Q: What does DFT-r2SCAN give for orthorhombic calcium platinum hafnium oxide (CaPtHf₂O₆) in No. 65?
A: The volume is 12.9 Å³ per atom.